Calculations on Ga_Hf defect near the interface between amorphous HfO2 and the amorphous InGaZn4O7 beneath it (layer: amorphous HfO2, distance from interface 2: 0.4 Å, bonded atoms: 7 O) with HSE06 (remark: one site in one model; a metastable level; this method missed its lab check) yield a 0/-1 CTL referenced to the VBM of amorphous InGaZn4O7 of 1.13 eV, an Ec − E(0/-1), amorphous InGaZn4O7 of 1.35 eV, a 0/-1 CTL referenced to the VBM of amorphous HfO2 of 1.13 eV and an Ec − E(0/-1), amorphous HfO2 of 4.42 eV.